Calculated properties

crystal  symmetry  case  theory  remark  result
unpassivated, adsorbate-free Si(001) surface, 2×1  -  reaction AsH2C(CH3)3(g) → AsHC(CH3)3* + H* (dissociative adsorption) at the two atoms of one dimer (bare Si and bare Si), 2.36 nm² cell  RPBE//r²SCAN+rVV10  r2SCAN+rVV10 missed its lab check on barriers  ΔE‡ (from the adsorbed state) 0.56 eV; energy of the transition state above the separated reactants -0.07 eV; ΔE‡_rev 1.42 eV
IGZO (InGaZnO4)  P2/m, No. 10  vanadium atom occupying a Ga lattice site, with its cations ordered, in its lowest form at each charge  DD-r²SCAN  the supercell may bias an open shell's anisotropy; not checked against measurements  lowest principal value of the force dipole tensor at defect charge q = +1, Fermi level at the top of the valence band (positive when it dilates the crystal) -1.0 eV; second-largest principal value of the elastic dipole tensor P_ij at q = +1 with the Fermi level at the valence band edge (positive sign for expansion) 1.1 eV; highest principal component of the elastic dipole tensor, P_max (charge state +1, Fermi level at the valence band maximum, positive for expansion of the host) 6.5 eV
an isolated pair of neutral Ba and Tl atoms  -  lowest electronic state found, spin-unrestricted  scalar-relativistic r²SCAN  -  number of unpaired electrons (n_α − n_β) at r = 1.6 Å 1; number of unpaired electrons (n_α − n_β) at r = 1.8 Å 1; number of unpaired electrons (n_α − n_β) at r = 2 Å 1; number of unpaired electrons (n_α − n_β) at r = 2.2 Å 3; number of unpaired electrons (n_α − n_β) at r = 2.4 Å 3; number of unpaired electrons (n_α − n_β) at r = 2.6 Å 3
H2O adsorbed on bare C54-TiSi2(001)  -  coverage 0.64 per nm², intact  RPBE  the thin slab distorts; the surface is metastable, as it has a lower form  shortest adsorbate–surface O–Ti distance 2.29 Å
zinc-blende GaP  F-43m  interstitial H, charge -1  DFT-r2SCAN  -  minimum principal value of the onsite force-constant tensor Φ_ii of the hydrogen atom 2.4 eV/Å²; middle eigenvalue of the on-site force-constant matrix of H 2.4 eV/Å²; largest eigenvalue of the on-site force-constant matrix of H 6.3 eV/Å²
Ti(OiPr)4 adsorbed on TiN(111), with a full layer of O in the places of the next N, and H on one O in three  -  coverage 0.62 per nm², intact  rev-vdW-DF2  an idealized termination  shortest adsorbate–surface Ti–O distance 2.23 Å
α-cristobalite SiO2(101) with 4.9 single silanols per nm²  -  recoil ejection of H from the surface, kick along the outward normal to the H atom, which has 1 H-O bond to the surface and is outermost, 1.63 nm² cell at 0 K  PBEsol on r²SCAN geometries  not checked against measurements  rigid dissociation energy for loss of neutral H (no atoms relaxed) 5.82 eV
Pca2_1 ZrO2 (001) slab in vacuum (6 cation layers)  -  polar axis c, 1×2 cell, with 2 × (OH⁻ added on the positive face and H⁺ added on the negative face), doped with 1 Al for Zr and 1 interstitial H per 53 Å² cell, dopants in the outermost cation layer at the polarization's positive face  r²SCAN on r²SCAN+rVV10 geometries  the same calculation in r2SCAN+rVV10 missed its lab check  E_seg (referenced to the film center, negative if favorable) -1.369 eV per Al
single gas-phase pair of neutral Kr and W atoms  -  lowest electronic state found, relative to the separate atoms  scalar-relativistic Hartree-Fock  not checked against measurements; lacks spin-orbit coupling, which matters here  interaction potential at an internuclear distance of 1.1 Å 151.3 eV; interaction potential at an internuclear distance of 1.2 Å 101.4 eV; interaction potential at an internuclear distance of 1.3 Å 68.91 eV; interaction potential at an internuclear distance of 1.4 Å 47.18 eV; interaction potential at an internuclear distance of 1.5 Å 32.68 eV; interaction potential at an internuclear distance of 1.6 Å 22.85 eV
m-zirconia  -  W atom occupying a Zr lattice site (WZr), net spin 2 μB at charge 0 and 3 μB at charge -1  HISS  -  mass-weighted lattice relaxation ΔQ between the 0 and -1 charge states 3.63 amu^½ Å; ΔR_max between charge states 0 and -1 0.36 Å
dissociation step *CHOH → *CH + *OH on the (0001) facet of Ti5Si3 terminated by both Si and Ti  -  -  rev-vdW-DF2  not checked against measurements; the program warned about an electronic state  reaction energy for separately adsorbed reactants and products -2.40 eV
molybdenite (molybdenum disulfide)  P63/mmc, No. 194  Y atom occupying a Mo lattice site (YMo)  r²SCAN+rVV10 with HSE06 band edges  the carriers may be the host's own; such peaks were too low in GaN; this method missed its lab check on levels  PL band maximum ħω_max for radiative capture of a CBM electron in charge state 0 1.29 eV
gadolinium-doped Hf0.5Zr0.5O2, antipolar orthorhombic phase (Pbca), 6.25% of cation sites doped, 1.56% of oxygen sites vacant as compensation  -  clamped to the polar phase's (001) plane at -2% biaxial strain, in its own lowest orientation, one quasi-random Hf15Zr15Gd2O63 cell  r²SCAN+rVV10  not checked against measurements  energy above the polar Pca2_1 film -42.4 meV per formula unit
an isolated pair of neutral Be and Hg atoms  -  lowest electronic state found, spin-unrestricted  scalar-relativistic LDA  unlike r2SCAN's  number of unpaired electrons (n_α − n_β) at r = 1.2 Å 0.00; number of unpaired electrons (n_α − n_β) at r = 1.3 Å 0.00; number of unpaired electrons (n_α − n_β) at r = 1.4 Å 0.00; number of unpaired electrons (n_α − n_β) at r = 1.5 Å 0.00
0.25 ML O(fcc)/Ir(111)-(2×2)  -  Cl atom (bonded to Mo, and to Ir of the surface; one of 2 alike) of intact adsorbed MoO2Cl2, coverage 0.98 per nm²  RPBE ΔSCF on r²SCAN+rVV10 geometries  not checked against measurements; a bond of the surface opens  Cl 2p3/2 BE shift (after adding the work function of the surface without adsorbates, reference: Cl attached to Mo in MoO2Cl2 vapor) -2.57 eV
gas-phase dissociative ionization e⁻ + NbF4(NHMe) → NbF3(NHMe) + F⁺ + 2 e⁻  -  -  ωB97M-V//ωB97X-D3(BJ)  not checked against measurements  0 K thermochemical limit for the reaction 22.77 eV
In-Ga-Zn oxide (amorphous, 1:1:2 metal atomic ratio)  -  O atom (bonded to 1 In, 1 Ga and 1 Zn; 2.73 Å from the defect) at interstitial H (charge +1; as a hydroxyl; nearest metals Zn at 2.2 Å, Zn at 2.5 Å, In at 2.6 Å, In at 2.8 Å and In at 2.8 Å)  DFT-r2SCAN  such values missed their lab check; a learned potential made the glass  nuclear quadrupole coupling constant C_Q of ¹⁷O 4.21 MHz; asymmetry η_Q of the quadrupole coupling tensor 0.26
the reaction [RhCl(PF3)2]2(g) → 2 Rh(s) + 4 PF3(g) + Cl2(g)  -  -  r²SCAN+rVV10//rev-vdW-DF2  this method missed its lab check, putting depositions too far uphill  ΔE_elec of reaction 5.17 eV; free energy of reaction, ΔG_r, at 200 °C and a partial pressure of 1 bar for each gas 1.86 eV; free energy of reaction, ΔG_r, at 300 °C and a partial pressure of 1 bar for each gas 1.24 eV; free energy of reaction, ΔG_r, at 400 °C and a partial pressure of 1 bar for each gas 0.63 eV
amorphous Ga-Zn-O with Ga:Zn = 1:1  -  Ga atom (with a share of the trapped electrons; neighbours O at 1.84, 1.85 and 1.98 Å; nearest metal Ga at 2.51 Å; 1.45 Å from the defect) at an O vacancy (charge 0; the missing O was bonded to 2 Ga and 2 Zn; nearest metals Ga at 1.4 Å, Ga at 1.6 Å, Zn at 2.3 Å, Zn at 2.8 Å and Zn at 2.9 Å)  HSE06 on r²SCAN geometries  such values missed their lab check; a learned potential made the glass  C_Q(⁷¹Ga) 20.4 MHz; asymmetry η_Q of the quadrupole coupling tensor 0.59
LiIr3  Imm2, No. 44  r2SCAN structure, axes a < c < b  r²SCAN with spin–orbit coupling  -  a-axis ρ₀λ figure of merit in the constant-mean-free-path approximation 5.84 ×10⁻¹⁶ Ω m²; product of bulk resistivity and electron mean free path for current along b, with constant mean free path 12.2 ×10⁻¹⁶ Ω m²; ρλ along the c axis at constant λ 9.96 ×10⁻¹⁶ Ω m²; ρ×λ figure of merit (constant mean free path, from the isotropic average of the conductivity tensor) 8.48 ×10⁻¹⁶ Ω m²
the gas-phase reaction AsH2(iBu) → AsH3 + Me2C=CH2  -  -  PBE0-D3(BJ)  not checked against measurements  reaction enthalpy at 298 K 84.4 kJ/mol; reaction entropy change at 298 K, 1 bar 148 J/(mol K)
an isolated pair of neutral S and Rh atoms  -  lowest electronic state found, classical scattering by the repulsive part of the potential, S striking Rh at rest, by laboratory energy  scalar-relativistic r²SCAN  not checked against measurements  S_n(E = 131 eV) 171 eV Å²; S_n(E = 393 eV) 330 eV Å²; S_n(E = 1312 eV) 576 eV Å²; S_n(E = 3935 eV) 839 eV Å²
O at the Σ17 (410)[001] symmetric tilt grain boundary in fcc Cu  -  interstitial, 1.26 solute atoms per nm²  r²SCAN + Landauer transport  this method missed its lab check on pure metals' clean boundaries; may not be converged  segregation-induced change in GB specific resistance 0.138 fΩ m²; RA product 0.267 fΩ m²; electron reflection coefficient R (mean) 23.2 %; conductance per area from the Landauer formula 0.8711 ×10¹⁵ S/m²
near-interface O vacancy in SiO2/4H-SiC(1-100)  -  3.2 Å into the amorphous SiO2 from interface 2, at a site bonded to 2 Si  HISS  one site in one model; not converged with the cell's size; the same calculation in HSE06 missed its lab check  effective Hubbard correlation energy U of the defect at charge +1 -1.10 eV